Simulation summary

| compound | space group | system | functional | result | lab value |
|---|---|---|---|---|---|
| ZrSb2 | Pnma | - | r2SCAN | E_form -0.63 eV atom⁻¹ | - |
| H2O | I41md, no. 109 | - | r2SCAN | ε_s 2.8 | H2O (ice Ih, P63/mmc): static permittivity = 91.2 (273.15 K) |
| Hf6Be22B | Fm-3m, no. 225 | - | r2SCAN | theoretical E_gap 0.00 eV | - |
| In2ZrBr3Cl3 | R3, no. 146 | - | r2SCAN+rVV10 with independent particles and HSE06's gap, at 589 nm | optical birefringence at λ = 589 nm (provided ħω is below the direct bandgap) 0.091; refractive index n at 589 nm (below the direct band gap) 2.29 | - |
| Hg4(BF4)F | Cm | - | optB86b-vdW | E_form -1.67 eV atom⁻¹ | - |
| Rh4As | Cmmm, no. 65 | - | r2SCAN | flat-surface solar absorptance 33 %; plasmonic figure of merit −ε′/ε″ at 800 nm 0.23; reflectance R at λ = 800 nm 63 %; T_vis (daylight, 10 nm thick film) 16 % | - |
| Na2O2 | P-62m, no. 189 | - | r2SCAN | optical dielectric constant calculated with r2SCAN 2.36 | - |
| PdSc2N2 | I4/mmm, no. 139 | - | r2SCAN | D_calc 5.97 g/cm3; formation energy ΔE_cp relative to the most competing phases 87 meV per atom; E_coh 6.00 eV atom⁻¹; DOS at E_F 0.07 per eV per atom | - |
| BaSrSnO4 | I4mm, no. 107 | - | a calculation of effective masses (r2SCAN on HSE06's structure, without spin-orbit coupling) | effective hole mass m_h* along the direction of smallest mass 1.24 m0; hole effective mass in the heaviest direction 3.23 m0; energy separation to the next band at the valence band maximum 0.31 eV; minimum interband spacing to the next-higher band over near-edge electron states 1.43 eV; smallest separation ΔE_min to the next band for near-edge hole states 0.15 eV; absolute CBM offset between spin channels 0.00 eV | - |
| NaBe2As2 | I4/mmm, no. 139 | - | r2SCAN+rVV10 | E_form -0.35 eV atom⁻¹ | - |
| Cs2SeCl6 | Fm-3m | - | r2SCAN+rVV10 | D_calc 3.48 g/cm3; formation energy ΔE_cp relative to the most competing phases -120 meV per atom; E_coh 2.80 eV atom⁻¹ | - |
| RhBr3 | C2/m, no. 12 | - | r2SCAN+rVV10 | average volume per atom 25.9 Å³/atom | - |
| Rb3TaSe4 | Pnma, no. 62 | - | r2SCAN+rVV10 with independent particles and HSE06's gap, at long wavelengths | independent-particle birefringence Δn in the long-wavelength limit 0.021; n(0) (IPA) 2.10 | - |
| SbBr3 | R-3, no. 148 | - | HSE06 | theoretical E_gap 3.37 eV | - |
| Cd5(BO3)3I | Cm, no. 8 | - | r2SCAN | D_calc 5.84 g/cm3; formation energy ΔE_cp relative to the most competing phases 65 meV per atom; E_coh 4.58 eV atom⁻¹ | - |
| BaBC3N3 | R-3c, no. 167 | gap: HSE06 | the Bethe-Salpeter equation (on r2SCAN's bands) | Bethe-Salpeter binding energy E_b of the first singlet exciton 1.195 eV; energy offset ΔE of the lowest optically bright exciton from the lowest singlet state 775 meV; total oscillator strength of the first bright excitonic transition 2.11 per nm³; first bright exciton's oscillator strength in its most strongly absorbed polarisation 3.2 per nm³; energy of the lowest singlet exciton relative to the lowest triplet 165.5 meV | - |
| MgH2 | Pbcn, no. 60 | - | r2SCAN+rVV10 | E_form -0.26 eV atom⁻¹ | MgH2 (P42/mnm): formation enthalpy = -75.3 kJ/mol (298.15 K) |
| AgHgAuI4 | I-4, no. 82 | - | DD-r2SCANH with spin-orbit coupling | theoretical E_gap 1.92 eV | - |
| Na3PO4 | Pnma | - | HSE06, on the structure from r2SCAN | high-frequency dielectric constant (HSE06) 2.25 | - |
| CdGa2I8 | P-3, no. 147 | - | HSE06 | theoretical E_gap 1.97 eV | - |
| Rb2PdBr4 | P4/mmm, no. 123 | - | r2SCAN+rVV10 with independent particles and HSE06's gap, where absorption reaches 1 per μm | E(α = 1 μm⁻¹) 3.59 eV | - |
| Rh2Te3 | P-31m, no. 162 | - | r2SCAN | E_form -0.41 eV atom⁻¹ | - |
| alpha-HgS | - | - | r2SCAN+rVV10 | hole effective mass in the heaviest direction 2.99 m0; energy separation to the next band at the valence band maximum 0.27 eV; minimum interband spacing to the next-higher band over near-edge electron states 1.89 eV; smallest separation ΔE_min to the next band for near-edge hole states 0.00 eV | - |
| AcBiO2Se | I4mm, no. 107 | - | r2SCAN | E_form -2.20 eV atom⁻¹ | - |